Simulation summary

According to r²SCAN+rVV10, Ca₄NTe₂ (I4/mmm) has a reflectivity for light of wavelength 450 nm of 20 %, a reflectivity for light of wavelength 550 nm of 12 %, a reflectivity for light of wavelength 633 nm of 8 % and a reflectivity for light of wavelength 650 nm of 8 %.